Calculated properties

## the reaction Ti(CH3)2* → Ti(CH3)* + CH3* on Si/Ti-terminated Ti5Si3(0001)
harmonic transition-state theory on RPBE//rev-vdW-DF2 results
remark: the program warned about an electronic state
lg(k_fwd/s⁻¹) at 200 °C: 5.2
lg(k_fwd/s⁻¹) at 300 °C: 6.5
lg(k_fwd/s⁻¹) at 400 °C: 7.4
log10(k_rev/s⁻¹) at 300 °C, per site at unit coverages: 3.6

## Ir (space group Fm-3m), cleavage on the (210) plane, interlayer spacing 0.86 Å at the cleavage plane
r2SCAN meta-GGA results
normal traction Tn at rigid opening δ = 0.15 Å: 25.4 GPa
normal traction Tn at rigid opening δ = 0.3 Å: 37.4 GPa
normal traction Tn at rigid opening δ = 0.45 Å: 41.3 GPa
normal traction Tn at rigid opening δ = 0.5 Å: 41.4 GPa
normal traction Tn at rigid opening δ = 0.6 Å: 40.8 GPa
normal traction Tn at rigid opening δ = 0.8 Å: 37.7 GPa

## am-Ga2O3, O atom (bonded to 3 Ga; 3.85 Å from the defect) (the lower in coupling of 2 such) at an O vacancy (charge +2; the missing O was bonded to 3 Ga; nearest metals Ga at 1.7 Å, Ga at 2.1 Å, Ga at 2.8 Å, Ga at 3.1 Å and Ga at 3.6 Å)
HSE06 on r2SCAN geometries results
remark: such values missed their lab check; a learned potential made the glass; includes a lasting rearrangement of the glass
electric quadrupole coupling constant C_Q of the O-17 nucleus: 5.50 MHz

## the gas-phase reaction Sc(SiH3)Cl2 → ScCl2 + SiH3
a collision-limit estimate on r2SCAN-D4//PBE0-D3(BJ) results
remark: not checked against measurements
log10(k∞,max/s⁻¹) at 300 °C: -2.3
log10(k∞,max/s⁻¹) at 400 °C: 0.6

## the reaction acac* → CH3CCHC(CH3)O* + O* on Al/Cu-terminated θ-CuAl2(101), acac: acetylacetonate
r2SCAN+rVV10//rev-vdW-DF2 results
remark: not checked against measurements; the surface itself rearranges
ΔEr (each adsorbed species calculated separately): -0.97 eV

## transition state of the gas-phase reaction Ru(dmpd)2 + SiH(NH2)3 → RuH(dmpd) + Si(NH2)3(CH(C(CH2)(CH3))2), singlet path; second reactant: a molecular model of a hydride on nitride; surface modeled: silicon nitride; dmpd: 2,4-dimethylpentadienyl
ωB97X-D3(BJ) results
remark: another of the model's groups binds in the highest saddle, which may lie too low
abs(ν_imag): 87 cm^-1
Ru–Si bond length (additional bond between the reactants): 2.30 angstrom
Ru–Si Mayer BO (additional inter-reactant bond): 0.64
Ru–N bond length (additional bond between the reactants): 2.22 angstrom
Ru–N Mayer BO (additional inter-reactant bond): 0.32
net Hirshfeld charge on the first reactant moiety: -0.07 e

## P21/c HfO2 with 6.25% of the cations replaced by Ca and 6.25% by W, 0 GPa, Hf28Ca2W2O64 quasirandom supercell, single configuration
r2SCAN+rVV10 results
average Bader charge per Ca atom: 1.57 e
average Bader charge per Hf atom: 2.72 e
average Bader charge per W atom: 3.14 e
average Bader charge per O atom: -1.34 e

## gaseous Ni(iPr-amd), name: (N,N'-diisopropylacetamidinato)nickel
binary-encounter-Bethe (BEB) theory on G0W0 levels//ωB97X-D3(BJ) results
remark: not checked against measurements
8 eV total electron ionisation (EI) cross-section: 0.294 Å²
10 eV total electron ionisation (EI) cross-section: 1.10 Å²
12 eV total electron ionisation (EI) cross-section: 2.27 Å²
15 eV total electron ionisation (EI) cross-section: 5.51 Å²
20 eV total electron ionisation (EI) cross-section: 12.4 Å²
30 eV total electron ionisation (EI) cross-section: 22.4 Å²

## extra Y atom in porous OSG (SiCOH) with CH3:Si = 2:3, average of the lowest-energy sites of the cells
r2SCAN meta-GGA results
remark: not checked against measurements; the glass is a bond-switching model
(+2/+1) level relative to the valence band maximum: 1.08 eV
(+1/0) level relative to the valence band maximum: 4.85 eV

## aqueous [V(C4H4O6)(H2O)4]⁺, octahedral, triplet, ligand bound by 1 alcohol O and 1 carboxyl O, protonated at alcohol O and carboxyl O; ligand, in any protonation state: L-tartrate
B3LYP-D4/C-PCM with 12 explicit outer waters results
average bond distance between V and the ligand's alcohol O: 1.866 angstrom
mean vanadium–carboxyl oxygen bond length: 2.041 angstrom
average V–Ow bond distance: 2.077 angstrom
H-bond count with outer waters (solute as donor): 8
nHB accepted from outer-shell waters: 6

## a-GaZnO (Ga:Zn = 1:5), Zn atom (bonded to 4 O at 1.91 to 2.02 Å), quenched sample no. 6, free of defects
r2SCAN with semicore states results
remark: such values missed their lab check; a learned potential made the glass
C_Q(⁶⁷Zn): -12.9 MHz

## gaseous W(OH)4Cl2
ωB97X-D3(BJ) results
μ_tot: 2.27 D